Calculated properties

compound; symmetry; functional; remark; ΔE_f [eV per atom]
Al3Ru2Ca; P4/mmm; SevenNet-0 (machine-learned potential); -; -0.5
AgAuZrMg; F-43m; r2SCAN+SOC; -; -0.4
InHf3N; Pmmm; mBEEF; -; -0.8
In9Al3Ru4; P1; optB88-vdW; doubtful: it includes the strain energy of another functional's geometry; -0.2